ordered Mg0.25Zn0.75Se [#215], Si_{i} defect, ordered alloy, at the chemical-potential limit that minimizes the defect formation energy, μ_Si = 0 eV referenced to the element | r2SCAN with HSE06 band edges (remark: a lower state may be missing; the guest may have taken a host atom's site; an unsure finite-size correction; not checked against measurements) | E_f(q = +4, EF = E_VBM): -0.62 eV
ordered Ga0.875Al0.125As [#216], Sn_{Al} defect, ordered alloy, at the chemical-potential limit that minimizes the defect formation energy, μ_Sn = 0 eV and μ_Al = -1.1 eV referenced to the elements | r2SCAN with HSE06 band edges (remark: not checked against measurements) | E_f(q = +1, EF = E_VBM): -0.50 eV | E_f(q = -1, EF = E_VBM): 3.17 eV | formation energy (EF = Eg/2): 0.24 eV
rhombohedral LiNbO3 [#161], Au_{Li} defect, under the most favourable growth conditions for the dopant, Δμ_Au = 0 eV and Δμ_Li = -3.24 eV relative to the elemental phases | r2SCAN with HSE06 band edges (remark: not checked against measurements) | E_f(q = +3, EF = E_VBM): -4.33 eV | E_f(q = +2, EF = E_VBM): -2.34 eV | E_f(q = +1, EF = E_VBM): 0.27 eV | E_f(q = 0, EF = E_VBM): 2.57 eV | formation energy (EF = Eg/2): 2.57 eV
ordered Ga0.5Al0.5Sb [#115], Re_{Ga} defect, ordered alloy, at the chemical-potential limit that minimizes the defect formation energy, μ_Re = -0.21 eV and μ_Ga = -0.41 eV referenced to the elements | r2SCAN+rVV10 with HSE06 band edges (remark: not checked against measurements) | E_f(q = +2, EF = E_VBM): 3.38 eV | E_f(q = +1, EF = E_VBM): 3.28 eV | E_f(q = 0, EF = E_VBM): 3.51 eV | E_f(q = -1, EF = E_VBM): 4.68 eV | E_f(q = -2, EF = E_VBM): 6.20 eV | formation energy (EF = Eg/2): 3.51 eV
Pb2ZrTiO6 [#160], Mo_{Ti} defect, each chemical potential set to the energy per atom of the pure element | HSE (remark: a hybrid suits this metal reservoir poorly; not checked against measurements) | E_f(q = +2, EF = E_VBM): -0.34 eV
HfZrO4 [P-1], Be on Hf's site, an ordered alloy, in the growth that favours it most, with chemical potentials relative to the elements of -4.85 eV for Be and -9.21 eV for Hf | r2SCAN with HSE06 band edges + a polaron self-interaction correction (remark: not checked against measurements) | E_f(q = -1, EF = E_VBM): 5.74 eV
ordered AlSb0.125As0.875 [#216], Na_{i} defect, ordered alloy, at the chemical-potential limit that minimizes the defect formation energy, μ_Na = -0.66 eV referenced to the element | r2SCAN with HSE06 band edges (remark: a lower state may be missing; not checked against measurements) | E_f(q = +1, EF = E_VBM): 0.38 eV | formation energy (EF = Eg/2): 1.20 eV
MgAl2O4 spinel [#227], Mn_{i} defect, each chemical potential set to the energy per atom of the pure element | HSE (remark: a lower state may be missing; a hybrid suits this metal reservoir poorly; not checked against measurements) | E_f(q = 0, EF = E_VBM): 7.92 eV
rhombohedral Bi2Se3 [R-3m], Ti on Bi's site, in the growth that favours it most, with chemical potentials relative to the elements of -2.47 eV for Ti and 0 eV for Bi | r2SCAN+rVV10 with HSE06 band edges (remark: not checked against measurements) | E_f(q = +1, EF = E_VBM): -0.06 eV | formation energy (EF = Eg/2): 0.34 eV
Aurivillius-phase SrBi2Ta2O9 [Cmc21], interstitial Mn, in the growth that favours it most, with chemical potentials relative to the elements of -2.02 eV for Mn | r2SCAN with HSE06 band edges (remark: a lower state may be missing; not checked against measurements) | E_f(q = +6, EF = E_VBM): -9.37 eV | E_f(q = +5, EF = E_VBM): -8.66 eV | E_f(q = +4, EF = E_VBM): -7.69 eV | E_f(q = +3, EF = E_VBM): -5.97 eV | E_f(q = +2, EF = E_VBM): -3.32 eV | E_f(q = +1, EF = E_VBM): 0.05 eV
BiSbTe3 [#10], B_{Sb} defect, ordered alloy, at the chemical-potential limit that minimizes the defect formation energy, μ_B = 0 eV and μ_Sb = -0.33 eV referenced to the elements | r2SCAN+rVV10 with HSE06 band edges (remark: an unsure finite-size correction; a lower state may be missing; not checked against measurements) | E_f(q = -2, EF = E_VBM): 3.06 eV
ordered Mg0.125Zn0.875Se [#216], Rh_{Mg} defect, ordered alloy, at the chemical-potential limit that minimizes the defect formation energy, μ_Rh = -0.02 eV and μ_Mg = -2.1 eV referenced to the elements | r2SCAN with HSE06 band edges (remark: not checked against measurements) | E_f(q = +2, EF = E_VBM): 0.67 eV | E_f(q = +1, EF = E_VBM): 0.85 eV | E_f(q = 0, EF = E_VBM): 1.47 eV | E_f(q = -1, EF = E_VBM): 3.61 eV | E_f(q = -2, EF = E_VBM): 6.95 eV | formation energy (EF = Eg/2): 1.47 eV